According to the study of adsorption in BEEF-vdW (on RPBE's structures), the (001) facet of Dy3Ga8Ni3 in Immm, #71 has a spread of the adsorption energy of H over BEEF-vdW's ensemble of 0.04 eV, a spread of the adsorption energy of CO over BEEF-vdW's ensemble of 0.16 eV and a spread of the adsorption energy of H less that of CO over BEEF-vdW's ensemble of 0.15 eV.

At the the study of adsorption in BEEF-vdW (on RPBE's structures) level, the (20-1) facet of S4V3 in C2/m, #12 shows a spread of the adsorption energy of H over BEEF-vdW's ensemble of 0.13 eV.

At the the study of adsorption in BEEF-vdW (on RPBE's structures) level, the (110) facet of AuLu2Zn in Fm-3m, #225 shows a spread of the adsorption energy of H over BEEF-vdW's ensemble of 0.07 eV, a spread of the adsorption energy of CO over BEEF-vdW's ensemble of 0.20 eV and a spread of the adsorption energy of H less that of CO over BEEF-vdW's ensemble of 0.17 eV.

At the the study of adsorption in BEEF-vdW (on RPBE's structures) level, the (100) facet of Bi12CsPd4 in Im-3, #204 shows a spread of the adsorption energy of H over BEEF-vdW's ensemble of 0.07 eV, a spread of the adsorption energy of CO over BEEF-vdW's ensemble of 0.11 eV and a spread of the adsorption energy of H less that of CO over BEEF-vdW's ensemble of 0.08 eV.